Computed values

Q: What does HSE06 ΔSCF on r²SCAN+rVV10 geometries give for an O atom (in C3H8AlO2; bonded to C and Al; accepting 2 H bonds from O) of the adsorbed product of the step O-AlMe(OiPr)* + H2O → O-Al(OH)(OiPr)* + CH4 (earlier: AlMe2(OiPr) monomer binds at O-H and loses Me as CH4) on (0001)-oriented hexagonal La2O3 with a hydroxylated surface carrying 10.0 OH sites per nm² (coverage 0.83 × 10¹⁴ cm⁻²) (remark: not checked against measurements; one of several forms of this termination; the surface is metastable, as it has a lower form; the product may have lower forms; a little less sure, as it converged slowly)?
A: The core-level O 1s binding-energy shift (relative to O bonded to C and Al in gaseous AlMe2(OiPr)) is -1.61 eV.